Calculated properties

## C3H8INO2 (P21/c, No. 14)
r2SCAN+rVV10 results
VB1–VB2 splitting: 0.00 eV

## Ca3BaSe4 (P63/mmc, No. 194)
r2SCAN+rVV10 results
VB1–VB2 splitting: 0.11 eV

## GaLaSrO4 (I4mm, No. 107)
DFT (r2SCAN) results
VB1–VB2 splitting: 0.06 eV

## LaAgSnSe3 (P21/m)
r2SCAN+rVV10 results
VB1–VB2 splitting: 0.16 eV

## Cs3SbS4 (Pnma, No. 62)
r2SCAN+rVV10 results
VB1–VB2 splitting: 0.00 eV

## AuLi3S2 (Ibam, No. 72)
DFT (r2SCAN) results
VB1–VB2 splitting: 0.32 eV

## C5H6ClN3O3 (P21/c, No. 14)
r2SCAN+rVV10 results
VB1–VB2 splitting: 0.00 eV

## Si3H (R-3m, No. 166)
r2SCAN+rVV10 results
VB1–VB2 splitting: 0.00 eV

## ThPbRb2Se4 (P2/m, No. 10)
r2SCAN+rVV10 results
VB1–VB2 splitting: 0.49 eV

## C2H6TeI2 (C2/c, No. 15)
r2SCAN+rVV10 results
VB1–VB2 splitting: 0.23 eV

## K2Hf(AsO4)2 (P-3)
DFT (r2SCAN) results
VB1–VB2 splitting: 0.00 eV

## Bi2SrO6 (P63/mcm, No. 193)
DFT (r2SCAN) results
VB1–VB2 splitting: 0.09 eV